DFT results

| Crystal | Symmetry | Functional | Result |
|---|---|---|---|
| PbIn15O24 | P-1, #2 | HSE06 | net magnetic moment 0.0 μB per atom |
| BaTh2W6Si6C3 | P4/mmm, #123 | r2SCAN | density 10.35 g/cm³; energy above competing phases 164 meV/atom; cohesive energy 6.49 eV/atom; states at Fermi level 0.54 per eV per atom |